Simulation summary

Within r2SCAN0, AsScSeTe2 in R3m, no. 160 is found to have a calculated E_g of 0.92 eV.
ordered SrHf0.5Ti0.5O3 in Pmm2, no. 25 (+3% biaxial strain parallel to (010)) was studied in PBEsol (remark: doubtful), where its orientationally averaged effective hole mass (harmonic average) equals 1.455 m₀.
A two-dimensional (2D) nanosheet of WNBr was studied in PBEsol (remark: doubtful), where its workfunction equals 5.26 eV.
CaF2-type cobalt disilicide (at 3 GPa) was studied in PW91 (remark: without LO-TO splitting), where its highest phonon wavenumber at q = 0 (without LO–TO splitting) equals 338 cm-1.